Calculated properties

## gaseous VI4⁺, singlet, cation of: vanadium tetraiodide
B2GP-PLYP-D3(BJ)//ωB97X-D3(BJ) results
electronic energy of the triplet relative to the singlet: 1.98 eV

## gaseous Me-amd⁺, singlet, rearranged, cation of: the neutral radical of the N,N'-dimethylacetamidinato ligand
B2GP-PLYP-D3(BJ)//ωB97X-D3(BJ) results
electronic energy of the triplet relative to the singlet: 0.55 eV

## gaseous HfCp⁺, singlet, cation of: (cyclopentadienyl)hafnium
r2SCAN-D4//ωB97X-D3(BJ) results
remark: a ground state's spin is unsure
electronic energy of the triplet relative to the singlet: -0.08 eV

## gaseous ZrOCl⁻, singlet, anion of: chlorooxozirconium
PBE0-D3(BJ)//ωB97X-D3(BJ) results
electronic energy of the triplet relative to the singlet: 0.15 eV